formula; space group; system; functional; remark; result
Si; -; substitutional gold paired with substitutional selenium (AuSi–SeSi), charge +1, spin 1, about C3v symmetry, nucleus: Si with 4 Si at 2.35 to 2.36 Å, 5.84 Å from the atom with the most spin, mean of 3 alike; DD-PBE0 on HSE06 geometries; "the ground state is unsure; the isotropic part lacks core polarization"; "isotropic hyperfine interaction with the ²⁹Si nucleus -5.53 MHz; axial component b of the ²⁹Si hyperfine tensor (A∥ = a + 2b) -1.47 MHz"
AlCTa₂; P6₃/mmc, hexagonal; beryllium-on-tantalum substitution (BeTa); optB86b-vdW on r2SCAN geometries; not checked against measurements; Be impurity formation energy, referenced to bulk Be and bulk Ta 2.27 eV